Computed values

According to transition-state theory on PBEsol, a single V adatom on Rh(111) (remark: the same calculation in r2SCAN+rVV10 missed its lab check on barriers) has a rate constant k_hop(25 °C) per path, easiest direction of 540000 s⁻¹, a rate constant k_hop(100 °C) per path, easiest direction of 1.3e+07 s⁻¹, a rate constant k_hop(250 °C) per path, easiest direction of 4.7e+08 s⁻¹ and a rate constant k_hop(400 °C) per path, easiest direction of 3.5e+09 s⁻¹.

According to rev-vdW-DF2, an ordered monolayer of the amine C12H27N (R-NH2 → RNH2*, R = dodecyl) on Ta(110) (clean surface) (3.72 × 10¹⁴ molecules/cm², 2 per cell) (remark: not checked against measurements) has a reaction energy per molecule relative to the uncoated surface and gas-phase molecules (negative = favorable) of -1.98 eV, an energy change per unit area on reaction of the gas with the uncoated surface (negative if energy is released) of -7.4 eV/nm² and a work function Φ of the uncoated substrate of 5.06 eV.